Computed values

At the scalar-relativistic ωB97M-V level, an isolated neutral Ru–Tl atom pair (lowest state found, referenced to the free atoms) (remark: not checked against measurements) shows an interaction energy (0.9 Å apart) of 459.0 eV and an interaction energy (1 Å apart) of 288.4 eV.
According to scalar-relativistic ωB97M-V, an isolated neutral Ti–Ge atom pair (lowest state found, referenced to the free atoms) (remark: not checked against measurements) has an interaction energy (0.6 Å apart) of 659.8 eV, an interaction energy (0.7 Å apart) of 392.6 eV, an interaction energy (0.8 Å apart) of 248.3 eV, an interaction energy (0.9 Å apart) of 159.8 eV, an interaction energy (1 Å apart) of 102.4 eV and an interaction energy (1.1 Å apart) of 65.49 eV.
At the scalar-relativistic LDA level, an isolated neutral Mg–Lu atom pair (lowest state found, referenced to the free atoms) (remark: not checked against measurements) shows an interaction energy (0.6 Å apart) of 667.7 eV, an interaction energy (0.7 Å apart) of 384.9 eV, an interaction energy (0.8 Å apart) of 236.7 eV, an interaction energy (0.9 Å apart) of 153.8 eV, an interaction energy (1 Å apart) of 102.7 eV and an interaction energy (1.1 Å apart) of 69.36 eV.
According to scalar-relativistic MP2, an isolated neutral O–Hf atom pair (lowest state found, referenced to the free atoms) (remark: not checked against measurements) has an interaction energy (0.2 Å apart) of 9071.8 eV, an interaction energy (0.25 Å apart) of 5532.3 eV, an interaction energy (0.3 Å apart) of 3590.2 eV, an interaction energy (0.35 Å apart) of 2396.2 eV, an interaction energy (0.4 Å apart) of 1642.9 eV and an interaction energy (0.45 Å apart) of 1160.4 eV.
At the scalar-relativistic LDA level, an isolated neutral Lu–Hf atom pair (lowest state found, referenced to the free atoms) (remark: not checked against measurements) shows an interaction energy (0.4 Å apart) of 9714.8 eV, an interaction energy (0.45 Å apart) of 6725.7 eV, an interaction energy (0.5 Å apart) of 4764.1 eV, an interaction energy (0.6 Å apart) of 2440.4 eV, an interaction energy (0.7 Å apart) of 1303.6 eV and an interaction energy (0.8 Å apart) of 732.2 eV.
At the scalar-relativistic LDA level, an isolated neutral He–Ag atom pair (lowest state found, referenced to the free atoms) (remark: not checked against measurements) shows an interaction energy (0.3 Å apart) of 827.5 eV, an interaction energy (0.35 Å apart) of 571.6 eV, an interaction energy (0.4 Å apart) of 401.5 eV, an interaction energy (0.45 Å apart) of 287.2 eV, an interaction energy (0.5 Å apart) of 209.4 eV and an interaction energy (0.6 Å apart) of 117.4 eV.
According to scalar-relativistic Hartree-Fock, an isolated neutral Ga–Kr atom pair (lowest state found, referenced to the free atoms) (remark: not checked against measurements) has an interaction energy (0.25 Å apart) of 11299.6 eV, an interaction energy (0.3 Å apart) of 7331.6 eV, an interaction energy (0.35 Å apart) of 4880.0 eV, an interaction energy (0.4 Å apart) of 3413.9 eV, an interaction energy (0.45 Å apart) of 2448.5 eV and an interaction energy (0.5 Å apart) of 1783.1 eV.
According to scalar-relativistic LDA, an isolated neutral Cl–Ge atom pair (lowest state found, referenced to the free atoms) (remark: not checked against measurements) has an interaction energy (0.5 Å apart) of 1061.1 eV, an interaction energy (0.6 Å apart) of 577.2 eV, an interaction energy (0.7 Å apart) of 330.1 eV, an interaction energy (0.8 Å apart) of 202.2 eV, an interaction energy (0.9 Å apart) of 129.8 eV and an interaction energy (1 Å apart) of 84.79 eV.
According to scalar-relativistic ωB97M-V, an isolated neutral H–Co atom pair (lowest state found, referenced to the free atoms) (remark: not checked against measurements) has an interaction energy (0.25 Å apart) of 396.0 eV, an interaction energy (0.3 Å apart) of 257.3 eV, an interaction energy (0.35 Å apart) of 171.9 eV, an interaction energy (0.4 Å apart) of 117.7 eV, an interaction energy (0.45 Å apart) of 82.49 eV and an interaction energy (0.5 Å apart) of 59.00 eV.
At the scalar-relativistic r²SCAN level, an isolated neutral Kr–Kr atom pair (lowest state found, referenced to the free atoms) (remark: this method missed its lab check on noble gases' repulsion below 80 eV) shows an interaction energy (2.2 Å apart) of 4.660 eV, an interaction energy (2.4 Å apart) of 2.488 eV, an interaction energy (2.6 Å apart) of 1.295 eV, an interaction energy (2.8 Å apart) of 0.653 eV, an interaction energy (3 Å apart) of 0.315 eV and an interaction energy (3.25 Å apart) of 0.115 eV.
According to scalar-relativistic PBE0, an isolated neutral He–O atom pair (lowest state found, referenced to the free atoms) (remark: not checked against measurements) has an interaction energy (0.6 Å apart) of 17.31 eV, an interaction energy (0.7 Å apart) of 8.773 eV, an interaction energy (0.8 Å apart) of 5.014 eV, an interaction energy (0.9 Å apart) of 3.413 eV, an interaction energy (1 Å apart) of 2.765 eV and an interaction energy (1.1 Å apart) of 2.535 eV.
At the scalar-relativistic ωB97M-V level, an isolated neutral V–Rh atom pair (lowest state found, referenced to the free atoms) (remark: not checked against measurements) shows an interaction energy (0.25 Å apart) of 10580.2 eV, an interaction energy (0.3 Å apart) of 6938.6 eV, an interaction energy (0.35 Å apart) of 4643.5 eV, an interaction energy (0.4 Å apart) of 3241.6 eV, an interaction energy (0.45 Å apart) of 2329.5 eV and an interaction energy (0.5 Å apart) of 1713.6 eV.
At the scalar-relativistic Hartree-Fock level, an isolated neutral As–In atom pair (lowest state found, referenced to the free atoms) (remark: not checked against measurements) shows an interaction energy (0.7 Å apart) of 784.3 eV, an interaction energy (0.8 Å apart) of 485.7 eV, an interaction energy (0.9 Å apart) of 297.9 eV, an interaction energy (1 Å apart) of 183.0 eV, an interaction energy (1.1 Å apart) of 114.6 eV and an interaction energy (1.2 Å apart) of 73.44 eV.
At the scalar-relativistic ωB97M-V level, an isolated pair of neutral Lu and Tl atoms (lowest electronic state found, relative to the separate atoms) (remark: not checked against measurements; lacks spin-orbit coupling, which matters here) shows an interaction energy (1.2 Å apart) of 133.3 eV, an interaction energy (1.3 Å apart) of 88.61 eV, an interaction energy (1.4 Å apart) of 59.65 eV, an interaction energy (1.5 Å apart) of 40.28 eV, an interaction energy (1.6 Å apart) of 27.29 eV and an interaction energy (1.8 Å apart) of 12.40 eV.
At the scalar-relativistic LDA level, an isolated neutral Ru–Hg atom pair (lowest state found, referenced to the free atoms) (remark: not checked against measurements) shows an interaction energy (0.4 Å apart) of 7925.3 eV, an interaction energy (0.45 Å apart) of 5515.0 eV, an interaction energy (0.5 Å apart) of 3941.4 eV, an interaction energy (0.6 Å apart) of 2165.0 eV, an interaction energy (0.7 Å apart) of 1250.8 eV and an interaction energy (0.8 Å apart) of 734.1 eV.
According to scalar-relativistic PBE0, an isolated neutral Ga–Rh atom pair (lowest state found, referenced to the free atoms) (remark: not checked against measurements) has an interaction energy (0.7 Å apart) of 623.6 eV, an interaction energy (0.8 Å apart) of 375.1 eV, an interaction energy (0.9 Å apart) of 234.0 eV, an interaction energy (1 Å apart) of 147.6 eV, an interaction energy (1.1 Å apart) of 93.19 eV and an interaction energy (1.2 Å apart) of 58.10 eV.